[r²SCAN+rVV10 on rescaled PBEsol geometries] cubic Co in Fm3̄m, #225, solute element Si at the (111)-oriented free surface, unreconstructed, with the B step (close-packed, with a triangular microfacet), on the vicinal (332) surface with terraces 11.3 Å wide, one Si per 7.3 Å of step, with Si attached to the step as an adatom: Si magnetic moment = 0.0 μB